First-principles data

Formula & Case & Theory & Remark & Result \\
\hline
a Si dangling bond (backed by three C) near the interface of SiO2 on 4H-SiC(11-20) & 0.8 Å into the 4H-SiC from interface 1, total charge 0, reaction: Si-H + H′2 → Si-H′ + HH′ & r²SCAN + transition-state theory with a kT/h prefactor & one path at one site in one model; an end point may not be fully relaxed; the same calculation in HSE06 missed its lab check & log10 of the ZPE-corrected forward rate constant in s⁻¹ at 125 °C -21.1; log10 of the ZPE-corrected forward rate constant in s⁻¹ at 400 °C -7.0 \\
near-interface As dangling bond back-bonded to one Al, one Ga and one In in Al$_{2}$O$_{3}$/As-terminated In$_{0.5}$Ga$_{0.5}$As(001) & 1.0 Å into the In0.5Ga0.5As from interface 2, the lower As-terminated (001) face of In0.5Ga0.5As against Al2O3, total charge 0, reaction: As-H + NH3 → As-NH2 + H2 & RPBE + transition-state theory with a kT/h prefactor & one path at one site in one model; not checked against measurements & log10 of the ZPE-corrected forward rate constant in s⁻¹ at 125 °C -12.3; log10 of the ZPE-corrected forward rate constant in s⁻¹ at 400 °C -1.7; zero-point-corrected log10 of the reverse reaction rate in s⁻¹ at 125 °C -1.2; zero-point-corrected log10 of the reverse reaction rate in s⁻¹ at 400 °C 4.8 \\
Si dangling bond back-bonded to three O atoms near the Si(111)/SiO$_{2}$ interface, model 2 & 1.2 Å into the amorphous SiO2 from interface 1, total charge 0, reaction: Si• + H2 → Si-H + H & HISS + transition-state theory with a kT/h prefactor & one path at one site in one model; the same calculation in HSE06 missed its lab check & log10 of the ZPE-corrected forward rate constant in s⁻¹ at 125 °C 8.9; log10 of the ZPE-corrected forward rate constant in s⁻¹ at 400 °C 10.8; zero-point-corrected log10 of the reverse reaction rate in s⁻¹ at 125 °C 10.7; zero-point-corrected log10 of the reverse reaction rate in s⁻¹ at 400 °C 11.8 \\
Ge dangling bond with three Ge back-bonds in the near-interface region of Ge(001) covered by GeO$_{2}$ & 1.5 Å into the Ge from interface 2, total charge 0, reaction: Ge-H → H in one of that atom's back bonds & RPBE + transition-state theory with a kT/h prefactor & one path at one site in one model; not checked against measurements & log10 of the ZPE-corrected forward rate constant in s⁻¹ at 125 °C -1.5; log10 of the ZPE-corrected forward rate constant in s⁻¹ at 400 °C 4.6; zero-point-corrected log10 of the reverse reaction rate in s⁻¹ at 125 °C 9.5; zero-point-corrected log10 of the reverse reaction rate in s⁻¹ at 400 °C 11.1 \\
near-interface O dangling bond bonded to two Al for a-Al$_{2}$O$_{3}$ on 1L-WSe$_{2}$ & 1.3 Å into the amorphous Al2O3 from interface 1, total charge 0, reaction: O-H → bare O + H on a nearby anion & r²SCAN+rVV10 + transition-state theory with a kT/h prefactor & one path at one site in one model; may include a change elsewhere in the stack; not checked against measurements & log10 of the ZPE-corrected forward rate constant in s⁻¹ at 125 °C 7.5; log10 of the ZPE-corrected forward rate constant in s⁻¹ at 400 °C 10.0; zero-point-corrected log10 of the reverse reaction rate in s⁻¹ at 125 °C 8.6; zero-point-corrected log10 of the reverse reaction rate in s⁻¹ at 400 °C 10.6 \\
Si dangling bond with three Si back-bonds in the near-interface region of Si(001) covered by Al$_{2}$O$_{3}$ & 0.5 Å into the Si from interface 2, the lower (001) face of Si against Al2O3, total charge 0, reaction: Si-H + H2O → Si-OH + H2 & r²SCAN+rVV10 + transition-state theory with a kT/h prefactor & one path at one site in one model; the reactants have a lower arrangement; not checked against measurements & log10 of the ZPE-corrected forward rate constant in s⁻¹ at 125 °C -7.0; log10 of the ZPE-corrected forward rate constant in s⁻¹ at 400 °C 1.4 \\
Ge•(Si₂Ge) dangling bond near the relaxed Si$_{0.25}$Ge$_{0.75}$(001)/SiO$_{2}$ boundary & 1.4 Å into the Si0.25Ge0.75 from interface 1, total charge 0, reaction: Ge• + HCl → Ge-Cl + H & r²SCAN+rVV10 + transition-state theory with a kT/h prefactor & one path at one site in one model; the released atom ends up bonded, not free; not checked against measurements & log10 of the ZPE-corrected forward rate constant in s⁻¹ at 125 °C 3.3; log10 of the ZPE-corrected forward rate constant in s⁻¹ at 400 °C 7.4; zero-point-corrected log10 of the reverse reaction rate in s⁻¹ at 125 °C 0.7; zero-point-corrected log10 of the reverse reaction rate in s⁻¹ at 400 °C 5.9 \\
a Si dangling bond (backed by three Si) near the interface of HfO2 on Si(001) & 0.7 Å into the Si from interface 2, the lower (001) face of Si against HfO2, total charge 0, reaction: Si-H + H′2 → Si-H′ + HH′ & r²SCAN + transition-state theory with a kT/h prefactor & one path at one site in one model; the same calculation in HSE06 missed its lab check & log10 of the ZPE-corrected forward rate constant in s⁻¹ at 125 °C -9.6; log10 of the ZPE-corrected forward rate constant in s⁻¹ at 400 °C -0.1; zero-point-corrected log10 of the reverse reaction rate in s⁻¹ at 125 °C -4.0; zero-point-corrected log10 of the reverse reaction rate in s⁻¹ at 400 °C 3.1 \\
regular Hf-O bond near the o-HfO$_{2}$(100)/a-SiO$_{2}$ interface & 0.6 Å into the orthorhombic HfO2 from interface 1, total charge 0, reaction: Hf-O + H2O → Hf-OH + H-O & r²SCAN+rVV10 + transition-state theory with a kT/h prefactor & one path at one site in one model; a route with other bond changes is lower; not checked against measurements & log10 of the ZPE-corrected forward rate constant in s⁻¹ at 125 °C 0.0; log10 of the ZPE-corrected forward rate constant in s⁻¹ at 400 °C 5.5; zero-point-corrected log10 of the reverse reaction rate in s⁻¹ at 125 °C 3.7; zero-point-corrected log10 of the reverse reaction rate in s⁻¹ at 400 °C 7.7 \\
vacant O site near the interface of the HfO$_{2}$/SiO$_{2}$ stack on the (110) face of Si & 0.5 Å into the amorphous SiO2 from interface 1, the upper (110) face of Si against SiO2, total charge 0, reaction: Si-Si + H2O → Si-OH + H-Si & RPBE + transition-state theory with a kT/h prefactor & one path at one site in one model; more than one step, with one saddle converged; not checked against measurements & log10 of the ZPE-corrected forward rate constant in s⁻¹ at 125 °C -21.6; log10 of the ZPE-corrected forward rate constant in s⁻¹ at 400 °C -7.2; zero-point-corrected log10 of the reverse reaction rate in s⁻¹ at 125 °C -28.1; zero-point-corrected log10 of the reverse reaction rate in s⁻¹ at 400 °C -11.1 \\
a Ge dangling bond (backed by two Ge and one O) near the interface of Al2O3 on Ge(001) & 0.3 Å into the Ge from interface 2, the lower (001) face of Ge against Al2O3, total charge 0, reaction: Ge-H + H′2 → Ge-H′ + HH′ & HISS + transition-state theory with a kT/h prefactor & one path at one site in one model; more than one step, with one saddle converged; not checked against measurements & log10 of the ZPE-corrected forward rate constant in s⁻¹ at 125 °C -12.5; log10 of the ZPE-corrected forward rate constant in s⁻¹ at 400 °C -1.9; zero-point-corrected log10 of the reverse reaction rate in s⁻¹ at 125 °C -12.5; zero-point-corrected log10 of the reverse reaction rate in s⁻¹ at 400 °C -1.9 \\
a regular Zn-O bond near the interface of amorphous Al2O3 on ZnO(11-20) & 0.1 Å into the ZnO from interface 1, total charge 0, reaction: Zn-O + H2 → Zn-H + H-O & HISS + transition-state theory with a kT/h prefactor & one path at one site in one model; the reactants have a lower arrangement; not checked against measurements & log10 of the ZPE-corrected forward rate constant in s⁻¹ at 125 °C 10.6; log10 of the ZPE-corrected forward rate constant in s⁻¹ at 400 °C 11.7 \\
a Ge dangling bond (backed by two Si and one Ge) near the interface of SiO2 on relaxed Si0.5Ge0.5(001) & 0.9 Å into the Si0.5Ge0.5 from interface 1, total charge 0, reaction: Ge-H → H in one of that atom's back bonds & RPBE + transition-state theory with a kT/h prefactor & one path at one site in one model; the same calculation in HSE06 missed its lab check & log10 of the ZPE-corrected forward rate constant in s⁻¹ at 125 °C -4.9; log10 of the ZPE-corrected forward rate constant in s⁻¹ at 400 °C 2.6 \\
oxygen vacancy near the interface between amorphous Al$_{2}$O$_{3}$ and SnO(001) & 7.6 Å into the SnO from interface 1, total charge +1, reaction: H in the O vacancy → the vacancy + H on a nearby anion & HISS + transition-state theory with a kT/h prefactor & one path at one site in one model; not checked against measurements & log10 of the ZPE-corrected forward rate constant in s⁻¹ at 125 °C -9.7; log10 of the ZPE-corrected forward rate constant in s⁻¹ at 400 °C -0.2; zero-point-corrected log10 of the reverse reaction rate in s⁻¹ at 125 °C 5.6; zero-point-corrected log10 of the reverse reaction rate in s⁻¹ at 400 °C 8.8 \\
missing oxygen atom near the interface of o-Hf$_{0.5}$Zr$_{0.5}$O$_{2}$(100) on a-Al$_{2}$O$_{3}$ & 2.1 Å into the orthorhombic Hf0.5Zr0.5O2 from interface 1, total charge +1, reaction: H in the O vacancy → the vacancy + H on a nearby anion & HSE06 + transition-state theory with a kT/h prefactor & one path at one site in one model; not checked against measurements & log10 of the ZPE-corrected forward rate constant in s⁻¹ at 125 °C -24.9; log10 of the ZPE-corrected forward rate constant in s⁻¹ at 400 °C -9.2 \\
intact O site in the near-interface region of amorphous SiO$_{2}$ on β-Ga$_{2}$O$_{3}$(-201) & 5.7 Å into the amorphous SiO2 from interface 1, total charge +1, reaction: O-H → H on another O, sought towards the channel's middle & r²SCAN + transition-state theory with a kT/h prefactor & one path at one site in one model; not checked against measurements & log10 of the ZPE-corrected forward rate constant in s⁻¹ at 125 °C -0.4; log10 of the ZPE-corrected forward rate constant in s⁻¹ at 400 °C 5.3; zero-point-corrected log10 of the reverse reaction rate in s⁻¹ at 125 °C 2.2; zero-point-corrected log10 of the reverse reaction rate in s⁻¹ at 400 °C 6.8 \\
Ge dangling bond with two Ge and one O back bonds near the Ge(001)/SiO$_{2}$ interface & 0.6 Å into the Ge from interface 1, total charge +1, reaction: Ge-H → bare Ge + H in a nearby bond & r²SCAN + transition-state theory with a kT/h prefactor & one path at one site in one model; a carrier stays in the bands, so the reacting atoms have another charge; not checked against measurements & log10 of the ZPE-corrected forward rate constant in s⁻¹ at 125 °C -8.9; log10 of the ZPE-corrected forward rate constant in s⁻¹ at 400 °C 0.2; zero-point-corrected log10 of the reverse reaction rate in s⁻¹ at 125 °C 6.4; zero-point-corrected log10 of the reverse reaction rate in s⁻¹ at 400 °C 9.3 \\
an In dangling bond (backed by two P and one O) near the interface of Al2O3 on In-terminated InP(001) & 0.4 Å into the InP from interface 2, the lower cation-terminated (001) face of InP against Al2O3, total charge 0, reaction: In-H → H in one of that atom's back bonds & RPBE + transition-state theory with a kT/h prefactor & one path at one site in one model; the bonds that change differ from those named; not checked against measurements & log10 of the ZPE-corrected forward rate constant in s⁻¹ at 125 °C -1.2; log10 of the ZPE-corrected forward rate constant in s⁻¹ at 400 °C 4.8 \\
a Ga dangling bond (backed by three N) near the interface of SiO2 on the polar faces of Al0.25Ga0.75N & 0.6 Å into the Al0.25Ga0.75N from interface 1, the metal face, (0001), of Al0.25Ga0.75N against SiO2, total charge 0, reaction: Ga• + H2O → Ga-OH + H & HSE06 + transition-state theory with a kT/h prefactor & one path at one site in one model; the released atom ends up bonded, not free; not checked against measurements & log10 of the ZPE-corrected forward rate constant in s⁻¹ at 125 °C -8.2; log10 of the ZPE-corrected forward rate constant in s⁻¹ at 400 °C 0.6 \\
an O vacancy near the interface of HfO2/SiO2 on Si0.75Ge0.25(001) strained to Si & 0.3 Å into the Si0.75Ge0.25 from interface 1, the upper (001) face of Si0.75Ge0.25 against SiO2, total charge 0, reaction: Si-Si + H2O → Si-OH + H-Si & HSE06 + transition-state theory with a kT/h prefactor & one path at one site in one model; the molecule starts bonded to another atom; not checked against measurements & log10 of the ZPE-corrected forward rate constant in s⁻¹ at 125 °C -26.7; log10 of the ZPE-corrected forward rate constant in s⁻¹ at 400 °C -10.3 \\